First-principles data

amorphous SiO₂ film surface with an areal OH density of 4.1/nm², pinacolborane adsorbed, surface cell area 1.45 nm² | r2SCAN+rVV10 (remark: not checked against measurements; one patch of a glass that a learned potential made; the slab has a lower form) | molecular adsorption energy (negative if bound): -1.01 eV